First-principles data

Crystal, Symmetry, System, Theory, Remark, Result
"H loss from SiH₂Cl₂* to give SiHCl₂* and H* on Si-terminated C49-TiSi₂(021) (a axis shortest, b axis longest)", -, -, rev-vdW-DF2, not checked against measurements, reaction energy for separately adsorbed reactants and products -1.03 eV
gas-phase reaction W(NtBu)2(NMe2)2 → W(NtBu)2H(NMe2) + MeN=CH2, -, -, transition-state theory on ωB97M(2)//PBE0-D3(BJ), not checked against measurements, log10(k∞/s⁻¹) at 200 °C -10.9; log10(k∞/s⁻¹) at 300 °C -6.8; log10(k∞/s⁻¹) at 400 °C -3.9
gaseous Rh(NMe2), -, name: (dimethylamido)rhodium, ωB97M-V without VV10//ωB97X-D3(BJ), -, magnitude of the dipole moment 1.20 D
amorphous HfO2 with 6.7 OH per nm², -, "reaction O-H* + HfCp2Cl2 → O-Hf(C5H5)2Cl* + HCl (HfCp2Cl2 = dichlorobis(cyclopentadienyl)hafnium) at a full inhibitor layer of bis(dimethylamino)dimethylsilane (bound by SiMe2(NMe2)2 + H* → SiC4H12N* + C2H7N; 1.7 per nm²), 1.19 nm² cell, gas at 10 Pa", transition-state theory on optB88-vdW//r2SCAN+rVV10, "not checked against measurements; from a constrained structure, not a true saddle; one patch of a glass that a learned potential made; with estimated vibrations", "activation energy of the reaction from the adsorbed state, from the local Arrhenius slope at 250 °C 1.35 eV; log10(k/s⁻¹) from the adsorbed state at 250 °C 0.4; log10 γ (γ = reaction probability per collision) at 250 °C -12.5"
CH₃CH₂CH₂CH₃ adsorbed on Al-terminated theta-CuAl₂(001), -, -, optB88-vdW//rev-vdW-DF2, the same calculation in rev-vdW-DF2 missed its lab check, "adsorption energy, with more negative values meaning stronger binding -0.44 eV; formation energy relative to CH₄(g) and H₂(g) 1.52 eV"
gaseous MoOF3, -, 10 Pa in 100 Pa of N2, unimolecular rate theory on ωB97M(2)//PBE0-D3(BJ), the same calculation in ωB97M-V missed its lab check on main-group rates, log10 of the upper limit to the total single-step unimolecular decomposition rate in s⁻¹ at 100 °C -46.7; log10 of the upper limit to the total single-step unimolecular decomposition rate in s⁻¹ at 200 °C -33.4; log10 of the upper limit to the total single-step unimolecular decomposition rate in s⁻¹ at 300 °C -24.8; log10 of the upper limit to the total single-step unimolecular decomposition rate in s⁻¹ at 400 °C -18.9
Li/Sc co-substituted wurtzite ZnO with cation-site fractions of 25% Li and 25% Sc, -, "stress-free, one quasi-random Zn24Li12Sc12O48 cell, single domain", r²SCAN, "the same calculation in r2SCAN+rVV10 missed its lab check; uncertain, as one strain is very soft", d33 114.0 pm/V; d31 -46.1 pm/V; d15 -5.1 pm/V
clean (0001) surface of ruthenium, -, "reaction Ti(NMe2)4 → C8H23N4Ti* + H* (by C-H scission; Ti(NMe2)4 = tetrakis(dimethylamido)titanium) at a full inhibitor layer of (dimethylamino)trimethylsilane (bound by SiMe3(NMe2) → SiC5H14N* + ½ H2; 1.9 per nm²), 1.57 nm² cell", r2SCAN+rVV10, "not checked against measurements; the inhibitors move aside, over an unknown barrier", "apparent barrier (transition state vs. separated reactants) 0.56 eV; activation energy from the adsorbed state 1.25 eV; change in transition-state energy on inhibition, inhibited minus uninhibited, most favourable site on each surface 3.91 eV; energy change of reaction from isolated reactants to adsorbed products -0.03 eV"
methylated amorphous SiO₂ with 2.8 Si-CH₃/nm² and 1.4 OH/nm² (model of SiOCH), -, "inhibitor layer of trichloro(propyl)silane (bound by Si(nPr)Cl3 + H* → SiC3H7Cl2* + HCl), 1.45 nm² cell", r2SCAN+rVV10, this method missed its lab check on layers' densities and losses; another form might fill its gaps; one patch of a glass that a learned potential made; the slab may have a lower form; this layer may not form, incremental reaction energy per molecule from 0 to 0.7 molecules per nm² -0.67 eV; incremental reaction energy per molecule from 0.7 to 1.4 molecules per nm² 0.66 eV
lithium metatantalate (LiTaO₃), R3c, "LiNbO3-type structure, in tension along [10-11], other stresses relaxed", r²SCAN, -, [1̄21̄0] lateral strain at a longitudinal tensile strain of 12.5% -1.7 %
pristine TiN(100), -, "S atom (in CH3O2S; bonded to 2 O and C) of reacted MeSO3H (split into CH3O2S (on Ti) and OH (on Ti)), coverage 0.86 per nm²", r2SCAN ΔSCF on r2SCAN+rVV10 geometries, not checked against measurements; other products may be lower, "core-level S 2p3/2 binding-energy shift (relative to S bonded to 3 O and C in gaseous MeSO3H, after adding the adsorbate-free surface's work function) -5.11 eV; initial-state part of the S 2p3/2 shift (relative to S bonded to 3 O and C in gaseous MeSO3H, after adding the adsorbate-free surface's work function) -2.50 eV; final-state (screening) part of the S 2p3/2 shift (relative to S bonded to 3 O and C in gaseous MeSO3H, after adding the adsorbate-free surface's work function) -2.61 eV"
non-crystalline In–Ga–Zn oxide with [In]:[Ga]:[Zn] = 3:1:2, -, "Zn atom (bonded to 5 O; 2.81 Å from the defect) at interstitial H (charge -1; as a hydroxyl; nearest metals In at 2.6 Å, In at 2.6 Å, Ga at 2.7 Å, Zn at 2.8 Å and In at 3.1 Å)", r²SCAN, "such values missed their lab check; a learned potential made the glass; it may ionize in a larger cell; metals trap two of the electrons, and in HSE06 such forms are almost never as stable as charge +1", ⁶⁷Zn NMR quadrupolar coupling parameter C_Q 27.0 MHz; quadrupole asymmetry parameter η 0.37